layered perovskite Ca3Ti2O7, calcium-on-titanium antisite; r2SCAN with HSE06 band edges; no-phonon line energy for electron trapping by the defect in charge state -1: 2.75 eV; reorganisation energy λ for electron capture by a centre of charge -1: 0.99 eV; average phonon energy for electron capture in charge state -1: 52 meV; lower bound on the Huang–Rhys factor S for electron capture in charge state -1: 19.0; classical energy barrier to non-radiative electron capture by the defect in charge state -1: 0.79 eV; luminescence peak if a centre of charge -1 captures an electron radiatively: 1.77 eV
InSbS3 in No. 62, substitutional europium on the antimony site, in the growth environment that most promotes this defect; r2SCAN+rVV10 with HSE06 band edges; formation energy (charge +1, Fermi level at VBM): 0.65 eV; formation energy (charge 0, Fermi level at VBM): 0.60 eV; formation energy (charge -1, Fermi level at VBM): 1.59 eV